Zn5Ni8Sc3 in #221; DFT-r2SCAN; elastic shear modulus: 26.5 GPa; Young's modulus: 74.9 GPa
FeSiN2 in Pna21; DFT-r2SCAN; elastic shear modulus: 96 GPa; Young's modulus: 249 GPa
KP in #19; r2SCAN+rVV10; elastic shear modulus: 12 GPa; Young's modulus: 30 GPa
Cd4As2IF in I-42m; r2SCAN+rVV10; elastic shear modulus: 13 GPa; Young's modulus: 34 GPa
CuTlSiTe3 in #17; r2SCAN+rVV10; elastic shear modulus: 19 GPa; Young's modulus: 49 GPa
ZnCoO2 in Pna21; r2SCAN+U; elastic shear modulus: 38 GPa; Young's modulus: 106 GPa
Cu5Ag4O10 in #12; DFT-r2SCAN; elastic shear modulus: 32 GPa; Young's modulus: 89 GPa
ordered CaTe0.25Se0.75 in #166; r2SCAN+rVV10; elastic shear modulus: 34 GPa; Young's modulus: 84 GPa
CrGeMoO6 in #113; r2SCAN+U; elastic shear modulus: 124 GPa; Young's modulus: 317 GPa
monazite-type CrPbO4; r2SCAN+rVV10; elastic shear modulus: 24 GPa; Young's modulus: 63 GPa
LiNi2Fe3O10B2 in #55; r2SCAN+U; elastic shear modulus: 74 GPa; Young's modulus: 192 GPa
MnFe6Ga6 in Immm; DFT-r2SCAN; elastic shear modulus: 69 GPa; Young's modulus: 176 GPa
GeS2 in Fd-3m; DFT-r2SCAN; elastic shear modulus: 39 GPa; Young's modulus: 97 GPa [experimental value: GeS2 (amorphous): shear modulus 8.9 GPa, Young's modulus 20 GPa]
AlMnF7 in #74; DFT-r2SCAN; elastic shear modulus: 35 GPa; Young's modulus: 84 GPa
Ni3MoTi4 in #123; DFT-r2SCAN; elastic shear modulus: 44.6 GPa; Young's modulus: 123 GPa
MgAg2SiTe4 in #82; r2SCAN+rVV10; elastic shear modulus: 14 GPa; Young's modulus: 37 GPa
Mn13Pd7Zn in C2; DFT-r2SCAN; elastic shear modulus: 58 GPa; Young's modulus: 150 GPa
NiOHF in #160; r2SCAN+U+rVV10; elastic shear modulus: 21 GPa; Young's modulus: 58 GPa
PrH3 in #12; DFT-r2SCAN; elastic shear modulus: 41 GPa; Young's modulus: 104 GPa
WCoMg2O6 in #12; r2SCAN+U; elastic shear modulus: 57 GPa; Young's modulus: 145 GPa
YAuZn4 in P-6m2; DFT-r2SCAN; elastic shear modulus: 48 GPa; Young's modulus: 124 GPa
ordered W1.5Mo1.5Co2BeC in #216; DFT-r2SCAN; elastic shear modulus: 147 GPa; Young's modulus: 374 GPa
Be4SiN4 in #186; DFT-r2SCAN; elastic shear modulus: 172 GPa; Young's modulus: 412 GPa
VMg2O3 in #51; r2SCAN+U; elastic shear modulus: 123 GPa; Young's modulus: 299 GPa
FeRbO2 in #9; r2SCAN+U; elastic shear modulus: 23 GPa; Young's modulus: 61 GPa
ZnMnO2 in R-3m; r2SCAN+U; elastic shear modulus: 66 GPa; Young's modulus: 176 GPa
Bi2SrRaFr2 in #115; r2SCAN+rVV10; elastic shear modulus: 5.4 GPa; Young's modulus: 14.4 GPa
Cr2YSi2C in #123; DFT-PBEsol; elastic shear modulus: 118 GPa; Young's modulus: 288 GPa
GaFe7Mn2Ba2O16 in #3; r2SCAN+U; elastic shear modulus: 46 GPa; Young's modulus: 122 GPa
ZrRaO3 in #221; DFT-r2SCAN; elastic shear modulus: 100 GPa; Young's modulus: 248 GPa
MoCuO4 in #63; r2SCAN+U+rVV10; elastic shear modulus: 37 GPa; Young's modulus: 95 GPa
K4Cr4Te7Se in P3m1; r2SCAN+rVV10; elastic shear modulus: 25 GPa; Young's modulus: 63 GPa